An ultrathin sheet of ClHOTh (R-3m) (1 layer) was studied in HSE06+D3(BJ), where its ionization potential equals 8.76 eV.
a (1 0 0)-oriented CdGeK2O4 surface (I-4) (14.7 Å film) was studied in DFT (r2SCAN), where its ionization potential equals 5.83 eV.